First-principles data

crystal	space group	functional	result
Zr3WSe8	R-3m	rVV10	density ρ 5.986 g/cm³; average nearest-neighbor distance ⟨dNN⟩ 2.655 Å; unit-cell parameter a 7.404 Å; length of lattice vector c 19.09 Å; ⟨dNN⟩ (W site, 6-fold coordination) 2.619 Å
PdNb₂Se₆	C2/m, monoclinic	LDA (VWN)	DOS within ~0.2 eV of EF 0.223 states/eV per atom
Ag₂Tl	Cmcm, orthorhombic	r2SCAN	density ρ 11.28 g/cm³; average nearest-neighbor distance ⟨dNN⟩ 2.935 Å; b 5.262 Å; length of lattice vector c 4.875 Å; ⟨dNN⟩ (Tl site, 12-fold coordination) 3.137 Å
MgCd₃TeSe₃	Cm, monoclinic	PET-OMAD-S (machine-learned potential)	mean atomic volume 29.2 Å³/atom